Computed values

| Formula | Space group | Method | Result |
|---|---|---|---|
| Y2Rh3Ir2B4 | Fmmm | DFT-r2SCAN | density of electronic states at εF 0.35 per eV per atom |
| Y2CoIrAl4 | Amm2 | DFT-r2SCAN | real part of the relative permittivity at 633 nm -0.37; imaginary part of the dielectric function at 633 nm 17 |